- Cd5HgS3Te3 in Cm, no. 8: mTASK direction-averaged hole mass m_h (harmonic mean) 0.341 m_e
- C12H6N2O2S2 in P21/c: rVV10 (remark: doubtful) direction-averaged hole mass m_h (harmonic mean) 7.681 m_e
- CaZn2O3 in P3m1: PBEsol (remark: doubtful) direction-averaged hole mass m_h (harmonic mean) 1.175 m_e
- Mo2S3Te, freestanding sheet: r2SCAN direction-averaged hole mass m_h (harmonic mean) 3.062 m_e
- HgZn6S7 (mercury zinc sulfide) in R3m, no. 160: r2SCAN+rVV10 direction-averaged hole mass m_h (harmonic mean) 0.560 m_e
- CsNa2AgO2 (cesium sodium silver oxide) in I4/mmm, no. 139: MS0 (remark: doubtful) direction-averaged hole mass m_h (harmonic mean) 2.245 m_e
- Ca3N2 (calcium nitride) in P63/mmc, no. 194: GLLB-SC direction-averaged hole mass m_h (harmonic mean) 2.232 m_e
- AgHF2 in P63/mmc, no. 194, +0.8% (0001) biaxial strain: PBEsol (remark: doubtful) direction-averaged hole mass m_h (harmonic mean) 5.006 m_e
- Ge3Si3N8 in R3, no. 146: PBEsol (remark: doubtful) direction-averaged hole mass m_h (harmonic mean) 1.431 m_e
- MgAl2PbO6 (magnesium aluminum lead oxide) in R3, no. 146: PBEsol direction-averaged hole mass m_h (harmonic mean) 1.662 m_e, polycrystalline shear modulus in the Voigt-Reuss-Hill approximation 100.5 GPa, Young's modulus (Voigt–Reuss–Hill average) 253.4 GPa, C11 351.7 GPa, C12 137.9 GPa
- Kr in P63/mmc, no. 194, at p = 0.5 GPa: r2SCAN+D3(BJ) direction-averaged hole mass m_h (harmonic mean) 1.882 m_e
- C6H16O14 in P-1: r2SCAN+D3(BJ) direction-averaged hole mass m_h (harmonic mean) 1.778 m_e
- BaZn2O3 (barium zinc oxide) in Immm, no. 71: LDA direction-averaged hole mass m_h (harmonic mean) 0.881 m_e, polycrystalline shear modulus in the Voigt-Reuss-Hill approximation 64.77 GPa, Young's modulus (Voigt–Reuss–Hill average) 169.0 GPa, VRH Poisson's ratio 0.305, longitudinal wave velocity of the polycrystalline aggregate 5.786 km/s
- Al5P2AsSb2 in Imm2, no. 44, at p = 1.5 GPa: mBJ direction-averaged hole mass m_h (harmonic mean) 0.311 m_e
- Tl4F3Br in Pmmm, no. 47: vdW-DF-cx (remark: doubtful) direction-averaged hole mass m_h (harmonic mean) 0.384 m_e
- Cs2AuH5 in I4mm, -3% biaxial strain in the (001) plane, other dimensions held: r2SCAN direction-averaged hole mass m_h (harmonic mean) 1.295 m_e, strain energy E_s 3.578 meV/atom, direction-averaged in-plane stress σ_ip (positive for tension) -0.875 GPa
- C10Br8N2 in P21/c, at 2 GPa: r2SCAN+D3(BJ)-ATM (remark: doubtful) direction-averaged hole mass m_h (harmonic mean) 2.626 m_e
- GaAl5SbAs5 in Pmm2, no. 25, under +3% shear between [100] and [010]: r2SCAN direction-averaged hole mass m_h (harmonic mean) 0.271 m_e, strain energy E_s 2.019 meV/atom, shear stress 0.904 GPa
- SO2 in Aea2, no. 41, at p = 0.5 GPa: r2SCAN direction-averaged hole mass m_h (harmonic mean) 1.960 m_e
- Ag2YGaGeO6 in C2, no. 5, at p = 6 GPa: PBEsol direction-averaged hole mass m_h (harmonic mean) 2.205 m_e
- Rb2KAg3Sb2 in R-3m, +2% biaxial strain in the (10-10) plane: mBJ (remark: doubtful) direction-averaged hole mass m_h (harmonic mean) 0.940 m_e
- Ge2Si3 in Imma, no. 74, -1% (010) biaxial strain: r2SCAN direction-averaged hole mass m_h (harmonic mean) 0.174 m_e, strain energy E_s 2.860 meV/atom, direction-averaged in-plane stress σ_ip (positive for tension) -2.099 GPa
- Pb2CdBeS4 (lead cadmium beryllium sulfide) in P3m1, no. 156: LDA direction-averaged hole mass m_h (harmonic mean) 1.250 m_e
- Ba2AlNbO6 (barium aluminum niobium oxide) in Fm-3m, no. 225, +2% biaxial (111) strain at constant perpendicular cell length: PBEsol (remark: doubtful: the result may have an error that comes from the set-up or the analysis) direction-averaged hole mass m_h (harmonic mean) 1.272 m_e